An interstitial B atom in diamond cubic silicon (No. 227) was studied in HSE06 (remark: the guest may have taken a host atom's site), where its shortest B–Si bond length, q = +1 equals 2.04 Å.

Within DD-RSH-CAM, a B dopant on an O site in hafnon (hafnium orthosilicate) is found to have a shortest B–Si bond length, q = -3 of 1.79 Å and an off-center displacement of B (charge state -3) of 0.32 Å.

Within HSE06, a B dopant on a Ge site in zinc-blende Ge0.5Si0.5 is found to have a shortest B–Si bond length, q = -1 of 2.10 Å and an off-center displacement of B (charge state -1) of 0.03 Å.

Within HSE06, a B dopant on a N site in α-silicon nitride (on the 2a site with 3 Si neighbours at a mean 1.73 Å) is found to have a shortest B–Si bond length, q = -2 of 1.78 Å and an off-center displacement of B (charge state -2) of 0.04 Å.

Within r2SCAN, a B dopant on an O site in alpha-quartz silicon dioxide (No. 154) (remark: this charge state isn't settled) is found to have a shortest B–Si bond length, q = -1 of 1.86 Å, an off-center displacement of B (charge state -1) of 0.39 Å, a shortest B–Si bond length, q = -2 of 1.89 Å and an off-center displacement of B (charge state -2) of 0.51 Å.

A B dopant on a C site in 3C-silicon carbide was studied in r2SCAN, where its shortest B–Si bond length, q = 0 equals 1.92 Å and its off-center displacement of B (charge state 0) equals 0.05 Å.

Interstitial B in FeSi-type RuSi (P213) was studied in HSE06 (remark: this charge state isn't settled), where its shortest B–Si bond length, q = +3 equals 2.04 Å and its shortest B–Si bond length, q = +2 equals 2.04 Å.